crystal  symmetry  system  theory  remark  result
zinc blende GaN with As on 2.08% of the anion sites  -  stress-free, Ga48N47As cell  HSE06 on r2SCAN+rVV10 geometries  this method missed its lab check  calculated band gap (counting any defect levels) 2.63 eV
intermediate of the gas-phase abstraction MoO2Cl2 + GeH3 → MoO2Cl + GeH3Cl  -  doublet, with both the old and the new bonds  r2SCAN-D4//ωB97X-D3(BJ)  not checked against measurements  enthalpy at 298 K relative to the separated reactants -35.8 kJ/mol
Al(CH3)2Cl adsorbed on Al/Ir-terminated IrAl(110) precovered with 2.9 CH2CHCH2 per nm²  -  1.02 nm² cell  rev-vdW-DF2  -  net Bader charge on the adsorbate 0.29 e; work function change on adsorption 0.42 eV; highest harmonic wavenumber of the adsorbate 3049 cm-1
α-cristobalite SiO$_{2}$(101) with a single-silanol density of 4.9 nm⁻²  -  band of the antisymmetric C-H stretch of CH2 bonded to C and N (2 modes per cell) at the reacting site after the step O-SiMe3* + SiH2(NEt2)2 → O-SiH2(NEt2)* + SiMe3(NEt2) (earlier: SiMe3(NMe2) binds at O-H and loses NMe2 as HNMe2), 1.6 nm² cell  r2SCAN+rVV10  such values missed their lab check in r2SCAN+rVV10; the product may have lower forms  harmonic wavenumber (intensity-weighted mean) 3065 cm-1; anharmonic wavenumber (Morse estimate) 2937 cm-1; harmonic wavenumber with D in place of H 2270 cm-1
O-deficient site (V_O) with added H close to the a-HfO$_{2}$/a-InGaZnO$_{4}$ interface  -  0.8 Å into the amorphous InGaZnO4 from interface 1  TASK  one site in one model; one charge is only metastable; the passivant doesn't stay bonded at the defect; includes a wider rearrangement of the stack; the same calculation in HSE06 missed its lab check  transition level above valence band of amorphous InGaZnO4 (+3/+2) 4.03 eV
Nb/Mo(211) (single adatom)  -  -  transition-state theory on PBEsol with r2SCAN+rVV10's prefactor  the same calculation in r2SCAN+rVV10 missed its lab check on barriers  rate per path of hopping in the easiest direction (25 °C) 5300 s⁻¹; rate per path of hopping in the easiest direction (100 °C) 300000 s⁻¹; rate per path of hopping in the easiest direction (250 °C) 2.9e+07 s⁻¹; rate per path of hopping in the easiest direction (400 °C) 3.7e+08 s⁻¹
hexagonal La$_{2}$O$_{3}$  -  hafnium on the lanthanum site complexed with a native oxygen interstitial, charge +2, spin 1/2, about C1 symmetry, nucleus: O with 1 O at 2.43 Å and 5 La at 2.65 to 2.77 Å, with the most spin  HSE06 hybrid DFT  -  principal ¹⁷O hyperfine value (smallest in size) 47.3 MHz; principal ¹⁷O hyperfine value (middle in size) 48.3 MHz; principal ¹⁷O hyperfine value (largest in size) -274 MHz; core-polarization part of the isotropic ¹⁷O hyperfine coupling 93.9 MHz
otherwise hydrogen-covered InN(0001) surface  -  reaction GeH4(g) + NH2* → NH(GeH3)* + H2(g) (exchange with a surface group; the two bonds swap partners) at a surface In atom, H on three top atoms in four, a neighbouring In bears H, 1.30 nm² cell  transition-state theory on RPBE//r2SCAN+rVV10  not checked against measurements; a lower path may exist; the saddle may be that of another motion; the surface rearranged as it relaxed  log10 of the rate of crossing the barrier in s⁻¹ (from the gas at 1 Torr, per free site, 400 °C) -3.5; log10 of the rate of crossing the barrier in s⁻¹ (from the gas at 1 Torr, per free site, 550 °C) -2.1; log10 of the rate of crossing the barrier in s⁻¹ (from the gas at 1 Torr, per free site, 700 °C) -1.0; log10 of the rate constant of crossing the barrier in s⁻¹ (from an intermediate, 400 °C) 4.5; log10 of the rate constant of crossing the barrier in s⁻¹ (from an intermediate, 550 °C) 6.1
F-covered Rh(100) at a coverage of 0.9 F atoms/nm², starting from the clean surface  -  reaction F(g) → F(surface), 1.15 nm² cell  r2SCAN+rVV10  this method missed its lab check; its electronic state is in doubt  mean reaction energy (from zero up to this coverage) -3.99 eV
C  Fd-3m  Ge on C's site next to Mg on C's site, charge -1, spin 1/2, about Cs symmetry, nucleus: Mg with 9 C at 1.81 to 2.22 Å and 1 Ge at 2.25 Å, part of the defect, 1.81 Å from the atom with the most spin  HSE06 hybrid DFT  the isotropic part lacks core polarization  isotropic ²⁵Mg hyperfine coupling a 5.18 MHz; axial ²⁵Mg hyperfine coupling b (A∥ = a + 2b) -1.86 MHz
Janus monolayer of SnS-type Si$_{2}$SSe with the SiS half above and the SiSe half below  -  relaxed from a polar start  HSE06 on r2SCAN+rVV10 geometries  not checked against measurements; another form is lower than the polar one  calculated band gap 1.98 eV
Ni/Ta(100) (single adatom)  -  -  transition-state theory on RPBE with r2SCAN+rVV10's prefactor  the same calculation in r2SCAN+rVV10 missed its lab check on barriers  rate per path of hopping in the easiest direction (25 °C) 5.3e-07 s⁻¹; rate per path of hopping in the easiest direction (100 °C) 0.0032 s⁻¹; rate per path of hopping in the easiest direction (250 °C) 65 s⁻¹; rate per path of hopping in the easiest direction (400 °C) 16000 s⁻¹
zb-GaN:Cr with Cr on 16.7% of cation sites  -  stress-free, one quasi-random Ga40Cr8N48 cell  r2SCAN+rVV10  not checked against measurements  lattice constant a 4.494 Å
the aqueous cleavage of the Si-Si bond of SiH2-Si on an edge of a ten-atom cage cut from silicon and capped with H, as on a (100) face (a cluster model of silicon) by NH2O⁻  -  3 further explicit waters, etchant at 1 mol/L, associative path  ωB97M-V/SMD//B3LYP-D4  this method missed its lab check; the change with temperature is unreliable  Gibbs energy barrier at 80 °C (largest rise from the reactants or any minimum reached first) 60.7 kJ/mol; log10 of the Eyring rate per bond in s⁻¹ (80 °C, 1 mol/L of etchant) 3.9
cassiterite (SnO$_{2}$)  -  arsenic on the oxygen site, charge +3, As relaxed off the site, like an interstitial beside a vacancy, no free-carrier scattering, 1e20 defects/cm³  HSE06 (partly with r2SCAN force constants) + T-matrix and Boltzmann transport  the same calculation in r2SCAN missed its lab check on dopants that give free carriers; the defect's scattering is probably a little low  lattice thermal conductivity at 300 K (perpendicular to c) 18.9 W/(m K); lattice thermal conductivity at 300 K (along c) 28.2 W/(m K)
InP  F-43m  ordered alloy with Mn substituting for 1 of 8 In atoms, neutral In7MnP8 cell of symmetry F-43m, in tension along [111], other stresses relaxed  r2SCAN meta-GGA  -  transverse strain (along [1-10], at 15% tensile strain) -2.6 %; transverse strain (along [1-10], at 17.5% tensile strain) -2.7 %; transverse strain (along [1-10], at 20% tensile strain) -2.6 %; transverse strain (along [1-10], at 22.5% tensile strain) -2.4 %
Al(N(CH3)2)2Cp adsorbed on Al/Cu-terminated θ-CuAl2(101)  -  -  optB88-vdW//rev-vdW-DF2  the same calculation in rev-vdW-DF2 missed its lab check on binding energies; the surface itself rearranges  harmonic free energy of adsorption at 10 Pa (200 °C) -0.74 eV; harmonic free energy of adsorption at 10 Pa (300 °C) -0.40 eV; harmonic free energy of adsorption at 10 Pa (400 °C) -0.07 eV
inward diffusion of B at the Si-terminated (011) surface of RhSi in the MnP structure  -  axes b < a < c, 1.3 B atoms/nm², from its most stable site up to 2.15 Å deep to that 2.15 to 4.3 Å deep  r2SCAN+rVV10 + harmonic transition-state theory on rescaled rev-vdW-DF2 geometries and vibrations  not checked against measurements; metastable, as a structure with a displaced host atom lies lower  log10 of the rate constant in s⁻¹ (200 °C) -2.4; log10 of the rate constant in s⁻¹ (300 °C) 0.3; log10 of the rate constant in s⁻¹ (400 °C) 2.2
monoclinic ZrO2  P21/c  Al on Zr's site next to Ge on Zr's site, charge 0, spin 1/2, about C1 symmetry, nucleus: O with 1 Al at 1.93 Å and 1 Zr at 2.21 Å, with the most spin  HSE06 hybrid DFT  a lower, rearranged state exists  principal ¹⁷O hyperfine value (smallest in size) 70.8 MHz; principal ¹⁷O hyperfine value (middle in size) 71.6 MHz; principal ¹⁷O hyperfine value (largest in size) -300 MHz; core-polarization part of the isotropic ¹⁷O hyperfine coupling 106 MHz
clean Ti(0001) surface  -  F atom (bonded to 3 Ti of the surface; one of 2 alike) of reacted hexafluoroacetylacetone (enol) (split into C5HF4O2 (on Ti), 2 × F (on Ti) and H (on Ti)), coverage 0.84 per nm²  r2SCAN ΔSCF on r2SCAN+rVV10 geometries  not checked against measurements; other products may be lower  core-level F 1s binding-energy shift (relative to F bonded to C in gaseous Hhfac, a mean over 6 such atoms, after adding the adsorbate-free surface's work function) -4.07 eV; initial-state part of the F 1s shift (relative to F bonded to C in gaseous Hhfac, a mean over 6 such atoms, after adding the adsorbate-free surface's work function) -0.35 eV; final-state (screening) part of the F 1s shift (relative to F bonded to C in gaseous Hhfac, a mean over 6 such atoms, after adding the adsorbate-free surface's work function) -3.72 eV
P21/c ZrO$_{2}$ with 6.25% of the cations replaced by Sr, charge-balanced by O vacancies at 3.12% site concentration  -  clamped to the polar phase's (001) plane at 0% biaxial strain, in its own lowest orientation, one quasi-random Zr30Sr2O62 cell  r2SCAN+rVV10  -  mean in-plane stress (positive if tensile) -0.9 GPa
one Xe atom on free-standing monolayer h-BN with a 16-atom hole (four rings, fused as in pyrene) whose 10 rim atoms each carry one H  -  the relaxed defect's two sides differ, and one is called the upper, in its physisorption well on the upper side  r2SCAN+rVV10  -  height above the sheet's mid-plane 1.47 Å; lateral distance from the defect's centre 0.78 Å; Bader charge of Xe 0.01 e; shortest distance from the guest Xe to the sheet's H 3.29 Å; largest displacement of an atom of the sheet 0.11 Å; net spin moment 0.00 μB
substitutional fluorine impurity (F_O) in amorphous In-Ga-Zn-O of composition In:Ga:Zn = 1:1:4  -  mean over sites  HISS + transition-state theory with r2SCAN prefactors  a learned potential made the glass; not checked against measurements; a lower hop is often missed; one hop doesn't show how mobile it is  log10 of the lowest-barrier hop's rate per second (charge +1, F moves to another place, at 100 °C) -8.2; log10 of the lowest-barrier hop's rate per second (charge +1, F moves to another place, at 250 °C) -2.0; log10 of the lowest-barrier hop's rate per second (charge +1, F moves to another place, at 400 °C) 1.5
TiTaN$_{2}$  I4$_{1}$/amd  V_N–F complex, F next to 3 Ta and 3 Ti and 12 N, including the vacancy's formation, F taken from F2 gas, removed N referred to the pure element  r2SCAN meta-GGA  not checked against measurements; the real crystal is probably full of vacancies, unlike this ideal one  solution energy (without zero-point energy) -0.38 eV; solution energy (with zero-point energy) -0.38 eV